Computed values

crystal  symmetry  theory  result
orthorhombic Zn<sub>3</sub>S<sub>2</sub>Se  No. 71  MACE-MPA-0 (machine-learned potential)  enthalpy of formation -0.47 eV per atom
orthorhombic Sr<sub>2</sub>CuNi<sub>2</sub>  No. 71  DFT (LDA)  electronic DOS in a window of about ±0.2 eV centered on the Fermi energy 0.486 states/eV per atom